## Au2PdMg8 in Immm, orthorhombic
r²SCAN results
mean Bader effective charge Q_B of Mg: 1.45 e
mean Bader effective charge Q_B of Pd: -4.18 e
mean Bader effective charge Q_B of Au: -3.73 e

## Nb3Ta2Ti2 in C2/m, monoclinic
r²SCAN results
C44: 43.6 GPa
C55: 28.7 GPa
C66: 10.4 GPa
C15: -0.9 GPa
C25: 2.9 GPa
C35: -2.0 GPa

## Ru5Nb2GeB2 in P4/mbm, tetragonal
r²SCAN results
niobium 4d density of states at the Fermi energy per eV per niobium atom: 0.59
ruthenium 4d density of states at the Fermi energy per eV per ruthenium atom: 0.29
germanium 4s density of states at the Fermi energy per eV per germanium atom: 0.010
germanium 4p density of states at the Fermi energy per eV per germanium atom: 0.055
boron 2p density of states at the Fermi energy per eV per boron atom: 0.072

## Ni2ScP2 in P4/nmm, tetragonal
r²SCAN results
absorptive part of the interband relative permittivity at 0.5 eV: 41
absorptive part of the interband relative permittivity at 0.75 eV: 47
absorptive part of the interband relative permittivity at 1 eV: 38
absorptive part of the interband relative permittivity at 1.25 eV: 26
absorptive part of the interband relative permittivity at 1.5 eV: 19
absorptive part of the interband relative permittivity at 2 eV: 24

## Ga2Co3Sc in P6/mmm, hexagonal
r²SCAN results
gallium 4p occupation number per atom: 2.6
Ga 4p-band center vs. E_F (occupied states): -3.79 eV

## YCdInCl6 in P-31c
r2SCAN+rVV10 results
VB1–VB2 splitting: 0.31 eV

## PtSrBa in C2/m, monoclinic
r2SCAN+rVV10 results
unsigned quadrupole coupling constant (QCC) of Sr: 3.60 MHz
max. NQR freq. (Sr): 0.592 MHz

## Ir9RuCo2 in P4/mmm, tetragonal
r²SCAN results
intraband plasma frequency: 4.11 eV
rms band velocity at the Fermi level: 3.16 ×10⁵ m/s
ρλ: 10.4 ×10⁻¹⁶ Ω m²
lowest free-carrier plasma energy: 3.53 eV
ħω_p (max): 4.37 eV
resistivity × MFP along the best axis: 9.42 ×10⁻¹⁶ Ω m²

## Sr2Ca6Pd in Fm-3m
r²SCAN results
average imaginary part of the interband relative permittivity (800–2500 nm): 26

## NbCaO4 in P-1, triclinic
r²SCAN results
electric field gradient (EFG) V_zz at calcium nuclei: -1.74 ×10²¹ V/m²
asymmetry parameter η of the Ca EFG tensor: 0.79
unsigned quadrupole coupling constant (QCC) of Ca: 1.72 MHz
max. NQR freq. (Ca): 0.344 MHz
electric field gradient (EFG) V_zz at niobium nuclei: 6.10 ×10²¹ V/m²
asymmetry parameter η of the Nb EFG tensor: 0.31

## Au2ZrSc2 in P4/mbm, tetragonal
r²SCAN results
scandium 3d occupation number per atom: 1.9
Sc 3d-band center vs. E_F (occupied states): -1.93 eV
zirconium 4d occupation number per atom: 3.1
Zr 4d-band center vs. E_F (occupied states): -1.15 eV
gold 5d occupation number per atom: 9.5
Au 5d-band center vs. E_F (occupied states): -5.24 eV

## Li4CdGe2S7 in Cc
r2SCAN+SOC results
spin splitting of the valence band: 0.00 meV
SOC-induced conduction-band spin splitting: 0.00 meV

## Ru2GaSr6O12 in C2/m, monoclinic
r²SCAN results
electric field gradient (EFG) V_zz at gallium nuclei: -6.79 ×10²¹ V/m²
asymmetry parameter η of the Ga EFG tensor: 0.01
unsigned quadrupole coupling constant (QCC) of Ga: 28.1 MHz
max. NQR freq. (Ga): 14.0 MHz
electric field gradient (EFG) V_zz at ruthenium nuclei: 3.06 ×10²¹ V/m²
asymmetry parameter η of the Ru EFG tensor: 0.66

## GaAg3 in P-6m2, hexagonal
r²SCAN results
volume-normalized absorption cross section of a small nanosphere in water (400–700 nm): 16 μm²/μm³
volume-normalized absorption cross section of a small nanosphere in water (700–1350 nm): 1.4 μm²/μm³

## InRbI2 in R-3m, rhombohedral
r2SCAN+rVV10 results
volume per atom: 45.0 Å3/atom

## LiPdGa2 in Fm-3m
r²SCAN results
wavelength of the dip in R(λ): 600 nm
reflectance at the local minimum of the reflection spectrum: 50 %